DFT results

formula, symmetry, case, functional, electronic density of states near the Fermi level (within about 0.2 eV) [states/eV per atom]
TiAl12(001) surface, Im-3, 11.4 Å slab, HSE06, 0.353